Q: What does RPBE on r2SCAN geometries give for Ru substituting for Hf in amorphous Hf$_{41}$Si$_{11}$N$_{48}$ (mean over sites) (remark: not checked against measurements; a learned potential made the glass; some hops don't start from their lowest state; sites were chosen for an easy hop of the host's atom)?
A: The E$_{b}$(solute–V_Hf), neighbouring pair, positive for attraction is -0.68 eV.